DFT results

Al7P4Sb3 in R3m by PET-OMAD-S (machine-learned potential) => volume 23.8 Å^3/atom
ZrMn2B4 in Imm2 by MACE-MPA-0 (machine-learned potential) (remark: doubtful: it relaxed to a cell whose proportions differ from the given one's by over 8%) => volume 9.2 Å^3/atom